Calculated properties

In2GaAlN4 (I-4), +3% biaxial strain in the (001) plane, other dimensions held
functional: GLLB-SC
computed VBM–CBM gap: 1.56 eV

B6NP3Sb2 (P3m1)
functional: DFT-PBE
atomic volume: 13.0 Å3/atom

SnSiO4 (P21), +3% uniaxial strain along [010]
functional: DFT-PBE
remark: doubtful
hole eff. mass (directional harmonic avg.): 4.410 m0

Ga5B2N7 (R3m)
functional: GFN1-xTB (tight binding)
remark: without LO-TO splitting
highest optical phonon frequency at Γ: 1017 cm^-1

TaNbNi2Si4 (Pmmm), at 2.5 GPa
functional: DFT-PBEsol
density of states within about 0.2 eV of the Fermi energy: 0.303 states/eV per atom

Au3PdSn4 (P2/m), -1% [100] uniaxial strain
functional: DFT-PBE
density of states within about 0.2 eV of the Fermi energy: 0.347 states/eV per atom
elastic strain energy: 0.793 meV/atom
applied uniaxial stress (σ > 0 for tension): -1.032 GPa

ordered Rb2K0.5Na0.5AuO (P4/mmm)
functional: LDA (VWN)
computed VBM–CBM gap: 0.31 eV

ZrMoN2 (R-3m), lattice parameters set to TiMoN2 values
functional: DFT-PBE
density of states within about 0.2 eV of the Fermi energy: 0.409 states/eV per atom
average band velocity magnitude at EF: 6.381 10⁵ m/s

ordered Ba0.5Sr0.5TiO3 (Cm), under +3% shear between [100] and [010]
functional: optB86b-vdW
remark: doubtful
hole eff. mass (directional harmonic avg.): 1.238 m0

Ge2Sc2S2Te3 (Cm), external pressure of 3 GPa
functional: DFT-r2SCAN
lattice constant a: 12.54 Å
b-axis length: 5.621 Å
cell length c: 8.845 Å
ρ: 5.086 g/cm3
average distance from each atom to its closest neighbor: 2.627 Å
minimum first-shell distance around Sc: 2.538 Å

HfPt3Si4 (Pm), +0.8% [100] uniaxial strain
functional: DFT-PBE
atomic volume: 16.4 Å3/atom

Ca3MgF8 (Cmmm), -1% biaxial strain in the (010) plane
functional: DFT-PBEsol
elastic strain energy: 1.684 meV/atom
avg. in-plane stress (+ = tension): -2.186 GPa

ordered PbZr0.5Ti0.5O3 (P4/mmm)
functional: r2SCAN+rVV10
remark: doubtful: the differences between the cells may be largely numerical noise or rounding
hole eff. mass (directional harmonic avg.): 0.481 m0

Ru3Rh (Pm-3m), +1% biaxial strain in the (110) plane
functional: PET-MAD-S 1.6 (machine-learned potential)
atomic volume: 13.8 Å3/atom

B2 NiMn (Pm-3m)
functional: DFT-PBEsol
ρ: 7.994 g/cm3
average distance from each atom to its closest neighbor: 2.484 Å
lattice constant a: 2.869 Å
average Mn-site bond length (12 nearest neighbors): 2.612 Å
lab value: a = 2.97 Å (β, cubic, powder, precipitate isolated from aged Fe-Ni-Mn martensite, X-ray diffraction)

PbSi5Ge6 (P3m1), -1% [0001] uniaxial strain
functional: DFT-PBE
⟨ε⊥⟩: 0.234 %

TiTaRuCo5 (Pmm2)
functional: DFT-PBEsol
atomic volume: 11.7 Å3/atom

ordered GaTe0.25Se0.5S0.25 (P3m1), (0001) plane strained biaxially by -2.4%
functional: PBE+D3(BJ)
lattice constant a: 3.721 Å
cell length c: 16.13 Å
ρ: 5.120 g/cm3
average distance from each atom to its closest neighbor: 2.449 Å
minimum first-shell distance around S: 2.383 Å
maximum distance from S to its first-shell neighbors: 2.383 Å

AuZnP3 (C2/m), -1.5% uniaxial strain along [100]
functional: DFT-PBEsol
lattice constant a: 5.877 Å
b-axis length: 14.75 Å
cell length c: 4.614 Å
ρ: 6.621 g/cm3
average distance from each atom to its closest neighbor: 2.271 Å
minimum first-shell distance around Au: 2.331 Å

CuPt-ordered GaAs0.5Sb0.5, +1.5% [0001] uniaxial strain
functional: DFT-r2SCAN
density of states within about 0.2 eV of the Fermi energy: 0.011 states/eV per atom
elastic strain energy: 1.960 meV/atom
applied uniaxial stress (σ > 0 for tension): 1.743 GPa

PdPtCo2O4 (P2/m), (010) plane strained biaxially by +1.5%
functional: DFT-PBE
atomic volume: 10.7 Å3/atom

TiSnS4 (C2/m)
functional: rev-vdW-DF2
average Ti-site bond length (6 nearest neighbors): 2.461 Å

TiNbCo3Al3 (P-4m2)
functional: PET-OMat-S (machine-learned potential)
E_form: -0.28 eV/atom

Cs2NaVO4 (P21/m)
functional: DFT-r2SCAN
maximum local spin moment: 0.000 μ_B

indium monotelluride, isolated sheet, lattice parameters set to InSe values
functional: DFT-r2SCAN
CBM depth below vacuum: 3.60 eV

ZnBe2N2 (P-3m1)
functional: HSE06@PBE
computed VBM–CBM gap: 4.69 eV

NbMo (Cmmm), external pressure of 4 GPa
functional: DFT-PBE
remark: without LO-TO splitting
highest optical phonon frequency at Γ: 251 cm^-1

ordered Sn0.25Si0.5Ge0.25O2 (P-1)
functional: mBJ
computed direct gap Eg,dir: 4.198 eV

TiTaCo6 (P4/mmm)
functional: EAM (force field)
bulk modulus: 185 GPa

HgAu2SiS4, sheet
functional: DFT-PBE
CBM depth below vacuum: 4.53 eV

Sr2HfSnO6 (I4/m)
functional: SCAN
remark: doubtful
hole eff. mass (directional harmonic avg.): 2.121 m0

Nb4ZrN5 (R-3m), external pressure of 6 GPa
functional: DFT-PBEsol
lattice constant a: 3.104 Å
cell length c: 37.89 Å
ρ: 8.399 g/cm3
average distance from each atom to its closest neighbor: 2.183 Å
average Nb-site bond length (6 nearest neighbors): 2.182 Å